ωB97M-V//ωB97X-D3(BJ) gives gaseous SbO2(OH) (name: hydroxodioxoantimony) (remark: not checked against measurements; spin-contaminated) an anion vertical detachment energy of 3.85 eV.
r²SCAN-D4//ωB97X-D3(BJ) gives gaseous PbOF2 (name: difluorooxolead) (remark: not checked against measurements; not a one-electron transition, so may not be a spectrum's first strong band) an anion vertical detachment energy of 4.38 eV.
CCSD(T)//ωB97X-D3(BJ) gives gaseous MnMe(CO)2 (name: dicarbonyl(methyl)manganese) (remark: not checked against measurements; spin-contaminated) an anion vertical detachment energy of 1.72 eV.
CCSD(T)//ωB97X-D3(BJ) predicts that gaseous CrOBr (name: bromooxochromium) (remark: not checked against measurements; spin-contaminated) has an anion vertical detachment energy of 2.21 eV.
r²SCAN-D4//ωB97X-D3(BJ) predicts that gaseous ZrF2(OH)2 (name: difluorodihydroxozirconium) (remark: not checked against measurements; the ion is at best metastable) has an anion vertical detachment energy of 1.19 eV.
PBE0-D3(BJ)//ωB97X-D3(BJ) predicts that gaseous Fe(chd)(CO)2 (name: dicarbonyl(1,3-cyclohexadiene)iron) (remark: not checked against measurements) has an anion vertical detachment energy of 1.99 eV.
B2GP-PLYP-D3(BJ)//ωB97X-D3(BJ) predicts that gaseous C6F6 (name: hexafluorobenzene) (remark: not checked against measurements) has an anion vertical detachment energy of 1.48 eV.
r²SCAN-D4//ωB97X-D3(BJ) predicts that gaseous AlH(AsH3) (name: (arsine)hydridoaluminium) (remark: not checked against measurements) has an anion VDE (rearranged anion structure) of 1.58 eV.
B2GP-PLYP-D3(BJ)//ωB97X-D3(BJ) gives gaseous VF4 (name: vanadium tetrafluoride) (remark: not checked against measurements) an anion vertical detachment energy of 3.92 eV.
ωB97M-V//ωB97X-D3(BJ) predicts that gaseous MoO2ClI (name: chloroiododioxomolybdenum) (remark: not checked against measurements; unsure, as CCSD(T) disagrees; probably a little low, as the bonds to iodine come out too short) has an anion vertical detachment energy of 3.34 eV.
CCSD(T)//ωB97X-D3(BJ) gives gaseous MnOF2 (name: difluorooxomanganese) (remark: not checked against measurements) an anion vertical detachment energy of 3.82 eV.
r²SCAN-D4//ωB97X-D3(BJ) predicts that gaseous Ru(tBu-dad) (name: (1,4-di-tert-butyl-1,4-diazabutadiene)ruthenium) (remark: not checked against measurements) has an anion vertical detachment energy of 0.54 eV.